First-principles data

Task: estimate the DFT (r2SCAN) result for La3O3S (R-3).
Answer: average on-site harmonic force constant for lanthanum 172 N/m, average on-site harmonic force constant for oxygen 112 N/m and average on-site harmonic force constant for sulfur 90 N/m

Task: estimate the r2SCAN+rVV10 result for BaZn2As2 (Fddd, orthorhombic).
Answer: average on-site harmonic force constant for barium 54 N/m, average on-site harmonic force constant for zinc 81 N/m and average on-site harmonic force constant for arsenic 117 N/m

Task: estimate the DFT (r2SCAN) result for NaCuSe (P4/nmm, tetragonal).
Answer: average on-site harmonic force constant for sodium 38 N/m, average on-site harmonic force constant for copper 31 N/m and average on-site harmonic force constant for selenium 89 N/m

Task: estimate the DFT (r2SCAN) result for CuMg14AlO16 (Pmmm, orthorhombic).
Answer: average on-site harmonic force constant for copper 74 N/m, average on-site harmonic force constant for magnesium 190 N/m, average on-site harmonic force constant for aluminum 294 N/m and average on-site harmonic force constant for oxygen 200 N/m

Q: What does DFT (r2SCAN) give for Ag3GeF7 (Cm, monoclinic)?
A: The average on-site harmonic force constant for silver is 69 N/m, the average on-site harmonic force constant for germanium is 568 N/m and the average on-site harmonic force constant for fluorine is 133 N/m.

Q: What does r2SCAN+rVV10 give for AlGeSe (R-3m, rhombohedral)?
A: The average on-site harmonic force constant for aluminum is 151 N/m, the average on-site harmonic force constant for germanium is 211 N/m and the average on-site harmonic force constant for selenium is 119 N/m.

Q: What does DFT (r2SCAN) give for Sr3Al2WO9 (P-3m1, trigonal)?
A: The average on-site harmonic force constant for strontium is 124 N/m, the average on-site harmonic force constant for aluminum is 287 N/m, the average on-site harmonic force constant for tungsten is 693 N/m and the average on-site harmonic force constant for oxygen is 225 N/m.

Q: What does DFT (r2SCAN) give for Zn2Sn2AsP3 (C2, monoclinic)?
A: The average on-site harmonic force constant for zinc is 105 N/m, the average on-site harmonic force constant for tin is 183 N/m, the average on-site harmonic force constant for arsenic is 163 N/m and the average on-site harmonic force constant for phosphorus is 169 N/m.

Q: What does DFT (r2SCAN) give for Eu2IrGa3 (P63/mmc, hexagonal)?
A: The average on-site harmonic force constant for europium is 82 N/m, the average on-site harmonic force constant for iridium is 119 N/m and the average on-site harmonic force constant for gallium is 94 N/m.

Task: estimate the r2SCAN+rVV10 result for CsCl-type BaSe.
Answer: average on-site harmonic force constant for barium 50 N/m and average on-site harmonic force constant for selenium 59 N/m

Task: estimate the DFT (r2SCAN) result for Y4Al2O9 (P21/c).
Answer: average on-site harmonic force constant for yttrium 224 N/m, average on-site harmonic force constant for aluminum 483 N/m and average on-site harmonic force constant for oxygen 221 N/m

Task: estimate the DFT (r2SCAN) result for Sr2PtSbO6 (C2/m).
Answer: average on-site harmonic force constant for strontium 110 N/m, average on-site harmonic force constant for platinum 452 N/m, average on-site harmonic force constant for antimony 523 N/m and average on-site harmonic force constant for oxygen 207 N/m

Q: What does DFT (r2SCAN) give for Ba4MnGa2S6F4 (Cmce, orthorhombic)?
A: The average on-site harmonic force constant for barium is 92 N/m, the average on-site harmonic force constant for manganese is 56 N/m, the average on-site harmonic force constant for gallium is 192 N/m, the average on-site harmonic force constant for sulfur is 116 N/m and the average on-site harmonic force constant for fluorine is 57 N/m.

Q: What does r2SCAN+U give for LiCaUF8 (I-4, tetragonal)?
A: The average on-site harmonic force constant for lithium is 62 N/m, the average on-site harmonic force constant for calcium is 135 N/m, the average on-site harmonic force constant for uranium is 505 N/m and the average on-site harmonic force constant for fluorine is 106 N/m.

Q: What does DFT (r2SCAN) give for ZnPtSbO6 (P-31c)?
A: The average on-site harmonic force constant for zinc is 76 N/m, the average on-site harmonic force constant for platinum is 761 N/m, the average on-site harmonic force constant for antimony is 442 N/m and the average on-site harmonic force constant for oxygen is 227 N/m.

Task: estimate the DFT (r2SCAN) result for TlFe2S3 (P21/m).
Answer: average on-site harmonic force constant for thallium 13 N/m, average on-site harmonic force constant for iron 188 N/m and average on-site harmonic force constant for sulfur 125 N/m